First-principles data

Q: What does r²SCAN+rVV10 give for strontium- and titanium-codoped wurtzite GaN, with 25% and 25% of cation sites occupied, respectively (stress-free, Ga24Sr12Ti12N48 SQS supercell, one configuration) (remark: not checked against measurements)?
A: The basal-plane static dielectric constant at fixed strain is 13.10 and the static k value along c at fixed strain is 15.35.